Computed values

## isolated slab with 6 metal-atom layers built from bulk antipolar Pbca HfO2 in the (100) orientation, indexing cell 10.0 Å × 5.2 Å × 5.0 Å, HCl uptake of 1 per 26 Å² per side
r²SCAN on r²SCAN+rVV10 geometries results
remark: not checked against measurements; the bare film is only metastable
adsorption energy per HCl relative to the bare film (negative if favorable): -2.059 eV

## isolated slab with 6 metal-atom layers built from bulk antipolar Pbca ZrO2 in the (100) orientation, 1 oxygen per 27 Å² of each face exchanged for 2 fluorine apiece, indices for lattice parameters 10.1, 5.3 and 5.1 Å
PBEsol on r²SCAN+rVV10 geometries results
remark: not checked against measurements; the bare film is only metastable
E(products) − E(reactants) per O replaced by 2 F when the clean slab reacts with HF and liberates H2O: -2.314 eV

## a free-standing (011) film of 8 cation layers cut from polar orthorhombic (Pca21) Hf0.5Zr0.5O2, polar axis c, Hf and Zr in alternate planes, 1×2 cell, with 1 × (O²⁻ added on the positive face and O²⁻ taken off on the negative face) per 75 Å² cell
one-shot HSE06 on r²SCAN+rVV10 orbitals and geometries results
remark: not checked against measurements; the bare film is only metastable
energy of the modified slab minus that of the bare slab, per pair of charges added to the faces: -1.061 eV
ΔIP vs. bare film (bulk VBM reference, mean of both surfaces): 0.20 eV